Calculated properties

formula	system	method	remark	Fermi-referenced Si 2p3/2 XPS binding energy calibrated to a single measured peak [eV]
bare TiN(100)	Si atom (bonded to 3 C and Cl) of intact adsorbed SiMe3Cl, coverage 0.86 per nm²	PBEsol ΔSCF on r2SCAN+rVV10 geometries	its lab check passed, but had no case like this; at best metastable, as a reacted form is lower; the hole is probably overscreened in this small cell	102.46